{"formula": "amorphous InGaZnO4 of low density (5.24 g/cm³)", "case": "In atom (with a share of the trapped electrons; neighbours O at 2.15, 2.23 and 2.40 Å; nearest metal Zn at 2.63 Å; 3.1 Å from the defect) at interstitial H (charge -1; as a hydroxyl; nearest metals Zn at 2.4 Å, Zn at 2.5 Å, Zn at 2.6 Å, In at 3.1 Å and Ga at 3.3 Å)", "xc": "r²SCAN ΔSCF", "remark": "not checked against measurements; a learned potential made the glass; metals trap two of the electrons, and in HSE06 such forms are almost never as stable as charge +1; includes a lasting rearrangement of the glass; without the cell's charged background, about 0.2 eV higher per unit of positive charge", "core-level In 3d binding-energy shift (relative to its element's mean in the defect-free film) [eV]": -0.06}
{"formula": "antipolar Pbca-Hf0.5Zr0.5O2 with 3.12% of the host cations replaced by lead and 1.56% of the oxygen sites left vacant to compensate", "case": "stress-free, one quasi-random Zr16Hf15PbO63 cell", "xc": "r²SCAN", "remark": "not checked against measurements", "calculated band gap (counting any defect levels) [eV]": 3.59}
{"formula": "near-interface O vacancy in Al2O3/4H-SiC(0001)", "case": "2.9 Å into the amorphous Al2O3 from interface 1, the Si face, (0001), of 4H-SiC against Al2O3, at a site bonded to 3 Al", "xc": "HSE06", "remark": "one site in one model; a metastable level; includes a wider rearrangement of the stack; not converged with the cell's size; a lower structure may be missing; this method missed its lab check; includes rebonding", "mass-weighted displacement ΔQ between the charge states (+2/+1) [amu^½ Å]": 19.8}
{"formula": "Pd", "sg": "Fm-3m, no. 225", "case": "O_{i} diffusion, under 1 bar each of H2O and H2, as if the solution stayed dilute and no compound formed", "xc": "r²SCAN+rVV10 + harmonic transition-state theory on rescaled r²SCAN geometries and vibrations", "remark": "the same calculation in r2SCAN missed its lab check on diffusivities; run without spin, though r2SCAN would give the crystal moments", "log10 of the permeability in atoms/(m s) (100 °C)": -27.7, "log10 of the permeability in atoms/(m s) (400 °C)": -6.2, "log10 of the permeability in atoms/(m s) (800 °C)": 4.0}
{"formula": "cleavage of chlorine from surface-bound SiCl2, with SiCl and Cl both staying adsorbed, on TaSi2(10-12) terminated by silicon", "xc": "harmonic transition-state theory on rev-vdW-DF2", "remark": "this method missed its lab check on barriers; the saddle is mainly another motion than the bond's breaking", "log10 of the forward rate constant in s⁻¹ (200 °C)": 8.9, "log10 of the forward rate constant in s⁻¹ (300 °C)": 9.5, "log10 of the forward rate constant in s⁻¹ (400 °C)": 9.9, "log10 of the backward rate constant in s⁻¹ (300 °C, per site at unit coverages)": 3.6, "log10 of the reaction probability per collision from the gas (300 °C)": 0.0}
{"formula": "peroxide O-O bond arising from self-trapping of holes (net charge +2) in amorphous In-Ga-Zn-O with [In]:[Ga]:[Zn] = 2:1:2", "case": "on atoms within a few Å of an O site at the top of the valence band, originally bonded to Zn at 1.98 Å, In at 2.13 Å, In at 2.14 Å", "xc": "DD-PBE0", "remark": "a learned potential made the glass; not checked against measurements, and a related check on crystals missed; a single hole may be bound too weakly; one site in one model; includes a lasting rearrangement of the glass", "effective correlation energy U [eV]": -0.86}
{"formula": "polar orthorhombic Hf0.5Zr0.5O2 whose cation sites are 12.5% La and 6.25% Si, with 3.12% of the O sites vacant to compensate", "case": "stress-free, one quasi-random Hf13Zr13La4Si2O62 cell", "xc": "LDA", "mean static permittivity (at fixed strain)": 28.8, "static permittivity along the long axis a (at fixed strain)": 26.7, "static permittivity along b (at fixed strain)": 26.7, "static permittivity along the polar axis c (at fixed strain)": 32.8}
{"formula": "neutral Sr atom interacting with a neutral Nb atom in vacuum", "case": "lowest electronic state found, spin-unrestricted", "xc": "scalar-relativistic MP2", "remark": "unlike r2SCAN's", "net number of unpaired spins (1.8 Å apart)": 1, "net number of unpaired spins (2 Å apart)": 1}
{"formula": "Cu", "sg": "Fm-3m, no. 225", "case": "interstitial He at the extrinsic stacking fault on (111)", "xc": "r²SCAN", "Bader charge of He (on the lowest site in the fault) [e]": -0.11, "distance from He to its nearest atom (on the lowest site in the fault) [Å]": 1.82, "Bader charge of He (far from the fault) [e]": -0.11, "distance from He to its nearest atom (far from the fault) [Å]": 1.818, "relaxation volume (far from the fault) [Å³]": 10.9}
{"formula": "Ta-substituted SnO2 (P42/mnm, Sn-site dopant fraction x = 4.17%, N_Ta = 1.1×10²¹ cm⁻³)", "case": "periodic array of neutral dopants, at the undoped r2SCAN lattice, no spin-orbit coupling", "xc": "r²SCAN", "remark": "not checked against measurements", "shift of the valence band edge on doping (aligned at the host's cores) [eV]": -0.045, "spectral weight kept by the valence band edge [%]": 99, "share of the valence band edge on Ta [%]": 0.0, "shift of the conduction band edge on doping (aligned at the host's cores) [eV]": 0.074, "spectral weight kept by the conduction band edge [%]": 97, "share of the conduction band edge on Ta [%]": 1.1}
{"formula": "gaseous AlH2(hmds)", "case": "name: (bis(trimethylsilyl)amido)dihydridoaluminium", "xc": "ωB97X-D3(BJ)", "zero-point energy [eV]": 6.656}
{"formula": "Mo(110) (clean surface)", "case": "reaction MoO2(acac)2 → C10H13MoO6* + H* (by C-H scission; MoO2(acac)2 = bis(acetylacetonato)dioxomolybdenum) at a full inhibitor layer of aniline (bound by aniline → C6H6N* + ½ H2; 2.6 per nm²), 1.54 nm² cell, gas at 10 Pa", "xc": "transition-state theory on optB88-vdW//r²SCAN+rVV10", "remark": "not checked against measurements; a product has no bond to the surface, and might desorb; assumes that the H is carried off; with estimated vibrations", "log10 of the net rate per site in s⁻¹, ignoring competing reactions (150 °C)": -7.1, "log10 of the net rate per site in s⁻¹, ignoring competing reactions (250 °C)": -6.5, "log10 of the net rate per site in s⁻¹, ignoring competing reactions (350 °C)": -6.3}
{"formula": "bare W(110)", "case": "ordered monolayer of the sulfonic acid C10H5F17O3S (R-SO3H → RSO3* + ½ H2, R = 1H,1H,2H,2H-perfluorodecyl), 2.36 molecules per nm², 1 per cell", "xc": "r²SCAN+rVV10 on rev-vdW-DF2 geometries", "remark": "not checked against measurements", "reaction energy per molecule (from the uncoated surface and the gas, negative if favourable) [eV]": -3.35, "work function of the uncoated surface [eV]": 5.01}
{"formula": "bare Ru(0001)", "case": "etch step HF(g) → F (on 3 Ru) + H (on 3 Ru) (HF breaking its H-F bond), 1.01 nm² cell", "xc": "r²SCAN+rVV10", "zero-point correction to the activation barrier (from the adsorbed state) [eV]": -0.16, "zero-point correction to the transition-state energy (relative to the separated reactants) [eV]": -0.13, "zero-point correction to the adsorption energy before reaction [eV]": 0.03, "zero-point correction to the reaction energy (from the separated reactants to the product) [eV]": -0.05}
{"formula": "AlHMe2 adsorbed on Si(100)-(2×1), with one Cl on each dimer atom", "case": "coverage 0.85 per nm², intact", "xc": "r²SCAN+rVV10", "remark": "at best metastable, as a reacted form is lower in r2SCAN+rVV10", "shortest bond from adsorbate Al to surface Cl [Å]": 2.53, "largest change in Al-H bond length on adsorption [Å]": 0.044}
{"formula": "amorphous 1:2:1 indium-gallium-zinc oxide", "case": "O atom (neighbours Ga at 1.84 Å (which has 4 O), Ga at 1.86 Å (4 O), Zn at 1.89 Å (4 O); 2.48 Å from the defect) at an O vacancy (charge +2; the missing O was bonded to 3 Ga; nearest metals Ga at 2.5 Å, Ga at 2.7 Å, Ga at 3.3 Å, Zn at 3.3 Å and Zn at 3.4 Å)", "xc": "HSE06 ΔSCF on r²SCAN geometries", "remark": "not checked against measurements; a learned potential made the glass; includes a lasting rearrangement of the glass; without the cell's charged background, about 0.2 eV higher per unit of positive charge", "core-level O 1s binding-energy shift (relative to its element's mean in the defect-free film) [eV]": 0.74}
{"formula": "SrAg4Sb2 (strontium silver antimonide)", "sg": "R-3m, no. 166", "case": "r2SCAN structure", "xc": "HSE06 + Boltzmann transport with a constant mean free path", "remark": "the same calculation in r2SCAN missed its lab check; the mean Hall coefficient's sign depends on the scattering that is assumed", "ordinary weak-field Hall coefficient at 295 K (negative if electron-like) (field along a) [×10⁻¹⁰ m³/C]": -50.0, "ordinary weak-field Hall coefficient at 295 K (negative if electron-like) (field along c) [×10⁻¹⁰ m³/C]": 49.7, "ordinary weak-field Hall coefficient at 295 K (negative if electron-like) (averaged over directions) [×10⁻¹⁰ m³/C]": -16.8}
{"formula": "Ni3Sn intermetallic", "sg": "Pmmn, no. 59", "case": "with the a axis shorter than b", "xc": "HSE06", "remark": "not checked against measurements; this method has a lower state, which isn't used", "ballistic conductance per area (across the (111) plane) [×10¹⁵ S/m²]": 0.763, "ballistic conductance per area (mean over all planes) [×10¹⁵ S/m²]": 0.754}
{"formula": "α-cristobalite SiO2(101) surface with 4.9 single silanol groups per nm²", "case": "O atom (in C9H17N2O3Zr; bonded to H and O; accepting an H bond from O, donating an H bond to O) of the adsorbed product of the step O-Zr(C5H5)(NMe2)2* + O3 → O-Zr(C5H5)(NMe2)(NMeCH2-OOOH)* (earlier: ZrCp(NMe2)3 binds at O-H and loses NMe2 as HNMe2), coverage 0.61 per nm²", "xc": "PBEsol ΔSCF on r²SCAN+rVV10 geometries", "remark": "not checked against measurements; the product may have lower forms; less sure, as electrons probably drifted into a level that the hole pulls down", "core-level O 1s binding-energy shift (relative to O bonded to O in gaseous O3) [eV]": -2.67}
{"formula": "TiSi (titanium silicide)", "sg": "Pnma, no. 62", "case": "Al on the Si site (AlSi)", "xc": "PBEsol", "remark": "not checked against measurements", "formation energy relative to that of Al's most stable site (extreme Ti-rich limit, where a native defect costs no energy) [eV]": 0.00, "formation energy relative to that of Al's most stable site (extreme Si-rich limit, where a native defect costs no energy) [eV]": 2.11, "formation energy relative to that of Al's most stable site (chemical potentials midway between their two extremes) [eV]": 0.00}
{"formula": "gaseous Rh(CH2CHCH2)3", "xc": "PBE0-D3(BJ)", "dipole moment [D]": 0.41, "HOMO energy [eV]": -5.99, "calculated HOMO-LUMO gap [eV]": 5.68, "zero-point energy [kJ/mol]": 561.8, "standard entropy at 298 K [J/(mol K)]": 432}
{"formula": "rupture of the silicon–oxygen bond of the low-k organosilicate model compound Si(CH3)3-OSiH3 by the H2F3⁻ anion in an aqueous medium", "case": "3 further explicit waters, etchant at 1 mol/L, direct path with no adduct", "xc": "ωB97M-V/C-PCM//B3LYP-D4", "remark": "this method missed its lab check", "Gibbs energy of the reactant complex relative to the separated reactants (25 °C) [kJ/mol]": 41.9, "Gibbs energy of the transition state relative to the separated reactants (Si-F forms, Si-O breaks and 2 H transfers, 25 °C) [kJ/mol]": 93.4, "Gibbs energy of the product complex relative to the separated reactants (25 °C) [kJ/mol]": 35.6}
{"formula": "gas-phase dissociative ionization e⁻ + MoCp(NO) → MoCp + NO⁺ + 2 e⁻", "xc": "r²SCAN-D4//ωB97X-D3(BJ)", "remark": "not checked against measurements; a ground state's spin is unsure", "thermochemical threshold energy at 0 K [eV]": 13.36}
{"formula": "reaction [GaF3(H2O)3](aq) ⇌ [GaF3(OH)(H2O)2]⁻(aq) + H⁺(aq)", "xc": "ωB97M-V/SMD//B3LYP-D4 with 12 explicit outer waters plus a DLPNO-CCSD(T) correction found without them", "remark": "the same calculation in ωB97M-V/SMD missed its lab check; the method's mean absolute error on like measurements is 1.9 log units", "pKa at 25 °C": 9.5}